{"compound": "PdCu₄", "space_group": "C2/m", "system": "(010) surface plane, t_film = 5.5 Å", "method": "r2SCAN+rVV10", "surface energy [J/m2]": 2.03}
{"compound": "Hg₂SiTe₄", "space_group": "I-42m", "system": "(101) surface plane, t_film = 16.7 Å", "method": "LDA", "calculated smallest direct gap [eV]": 0.942}
{"compound": "NiCuTe", "space_group": "F-43m", "method": "HSE06", "density of states within about 0.4 eV of the Fermi level [states/eV per atom]": 0.395}
{"compound": "RbKN₄", "space_group": "C2/m", "system": "(010) surface plane, t_film = 4.4 Å", "method": "r²SCAN", "density of states within about 0.2 eV of the Fermi level [states/eV per atom]": 0.800}
{"compound": "AlBN₂", "space_group": "P-4m2", "system": "(100) surface plane, t_film = 12.6 Å", "method": "HSE12s", "electron affinity [eV]": 2.77}
{"compound": "sigma-nickel(II) pyrophosphate", "system": "(010) surface plane, t_film = 14.7 Å", "method": "HISS", "remark": "not the ground state", "calculated band gap [eV]": 5.70}
{"compound": "SrAg₂Te₂", "space_group": "C2/c", "system": "(001) surface plane, t_film = 13.5 Å", "method": "r2SCAN+D3(BJ)-ATM", "electron affinity [eV]": 3.48}
{"compound": "HfCo₆Zn₅", "system": "film, in (010) orientation,, approx. thickness: 12 Å, orientation: {110} (parent cubic basis), substitution: Li for outermost Zn", "method": "HSE06", "calculated band gap [eV]": 0.00}
{"compound": "Zr₂NbPt₉", "space_group": "P4/mmm", "system": "Zn at the Pt position (site 2 of 4), substitution level 1/18", "method": "PBEsol", "remark": "doubtful: the average over energy may be far from the value at the Fermi level itself, and can even change the other way", "density of states within about 0.4 eV of the Fermi level [states/eV per atom]": 0.797}
{"compound": "NbAu2", "space_group": "P6/mmm", "system": "Zn substituting for Nb, 1 in 9", "method": "N12", "remark": "doubtful", "substitution energy [eV]": 0.91}
{"compound": "Au5AgGa", "space_group": "P4/mmm", "system": "Li substituting for Ga, 1 in 4", "method": "PBEsol", "density of states within about 0.4 eV of the Fermi level [states/eV per atom]": 0.305}
{"compound": "Fe₅Co₃Pd₂", "space_group": "P4/mmm", "system": "(101) surface plane, t_film = 10.8 Å", "method": "r²SCAN", "surface energy [J/m2]": 2.38}
{"compound": "Ta2CrFe3", "space_group": "R-3m", "system": "neutral Fe-on-Cr antisite, 24-atom cell", "method": "PBEsol+DMFT", "largest lasting moment of a d shell in the paramagnet [μB]": 0.775, "largest instantaneous moment of a d shell [μB]": 2.082}
{"compound": "SrCa3Pd4", "space_group": "P4/mmm", "system": "neutral Ca interstitial, 32-atom cell", "method": "r²SCAN", "density of states within about 0.4 eV of the Fermi level [states/eV per atom]": 0.318}
{"compound": "BaAu₂GaAl", "space_group": "I-4m2", "method": "PET-OMAD-S (machine-learned potential)", "bulk modulus [GPa]": 67}
{"compound": "Ga₄NPAs₂", "space_group": "Pmm2", "system": "C at the N position, substitution level 1/4", "method": "r²SCAN", "substitution energy [eV]": 1.76}